DFT results

At the r2SCAN level, BaNdGaO₄ (space group P2₁2₁2₁) shows a Vzz at the Ba nucleus of 11.1 ×10²¹ V/m², a Ba quadrupolar asymmetry parameter ηQ of 0.89, a Ba quadrupolar coupling magnitude of 63.1 MHz, a highest ν_NQR(Ba) of 35.4 MHz, a Vzz at the Ga nucleus of 7.02 ×10²¹ V/m² and a Ga quadrupolar asymmetry parameter ηQ of 0.71.

According to r2SCAN, Pr₅B₂C₅ (space group P4/ncc) has a ⟨ε2^inter⟩ (800–2500 nm) of 13.